[DFT-PBEsol] alpha-cristobalite SiO2 (101) surface carrying 4.9 × 10¹⁴ single silanols/cm², band of the Si-O stretch of OH bonded to Si (the lower in wavenumber of 2 such; one mode per cell) at the reacting site after the step Zn-O-H* + HfCl4 → Zn-O-HfCl3* + HCl (earlier: ZnMe2 binds at O-H and loses Me as CH4, then H2O replaces the grafted group's Me with OH, releasing CH4), cell covering 1.6 square nanometres (remark: not checked against measurements; the product may have lower forms; rough, from few k-points): sum of the two in-plane components of the infrared intensity per cell = 380 km/mol
[rev-vdW-DF2] clean Si(001)-(2×1) surface, band of the bend of SiH bonded to three Si (2 modes per cell) at the reacting site after the step Ge2H6(g) → Ge2H5* + H* (at neighbouring atoms of two dimers in one row (bare Si and bare Si)), cell covering 2.4 square nanometres (remark: not checked against measurements; the product may have lower forms): IR intensity per cell from the dynamic dipole normal to the surface = 0.2 km/mol
[rev-vdW-DF2] bare (-111) surface of monoclinic HfO2, band of the symmetric C-H stretch of CH3 bonded to Si (the higher in wavenumber of 2 such; 2 modes per cell) at the reacting site after the step SiMe3Cl → SiMe3* + Cl*, cell covering 1.3 square nanometres (remark: not checked against measurements; the product may have lower forms): IR intensity per cell from the dynamic dipole normal to the surface = 2.0 km/mol
[DFT-PBEsol] (0001)-oriented β-Si3N4 with 6.0 NH2 and 6.0 NH surface species per nm², band of the bend of NH bonded to two Si (one mode per cell) at the reacting site before the step N-HfCl3* + N2H4 → N-HfCl2(NHNH2)* + HCl (earlier: HfCl4 binds at N-H and loses Cl as HCl), cell covering 1.5 square nanometres (remark: not checked against measurements; rough, from few k-points): sum of the two in-plane components of the infrared intensity per cell = 160 km/mol